Calculated properties

- a-Zr0.81Al0.13Sc0.06O1.39N0.35: r2SCAN with HSE06's shift (remark: a learned potential made the glass) theoretical Tauc gap 3.71 eV, n at 633 nm 2.311
- a-(Al2O3)0.37(ZrO2)0.63: r2SCAN with HSE06's shift (remark: a learned potential made the glass) theoretical Tauc gap 5.41 eV, n at 633 nm 1.966
- a-Ge14Se86 (at.%): r2SCAN (remark: a learned potential made the glass) static relative permittivity εr 7.89
- a-(SrO)0.564(SiO2)0.372(Sc2O3)0.064: r2SCAN (remark: a learned potential made the glass) per-atom formation energy -3.227 eV/atom
- amorphous Hf88La12 oxide: r2SCAN with HSE06's shift (remark: a learned potential made the glass) theoretical Tauc gap 5.48 eV, n at 633 nm 2.083
- a-(In2O3)0.257(SiO2)0.342(SnO2)0.342(Al2O3)0.059: r2SCAN with HSE06's shift (remark: a learned potential made the glass) theoretical Tauc gap 3.00 eV, n at 633 nm 1.887
- a-Ge31Sb33Te36 (at.%): r2SCAN with HSE06's shift (remark: a learned potential made the glass; this method failed a lab check: Tauc gap, between like materials) theoretical Tauc gap 0.329 eV
- amorphous Si52Y37Al11 oxide: r2SCAN+rVV10 (remark: a learned potential made the glass) density 3.562 g/cm3, Young's modulus (Y) 83.8 GPa, average number of nearest neighbors per cation 4.93, bond length averaged over all bonds 1.978 Å, energy of formation ΔEf -3.33 eV/atom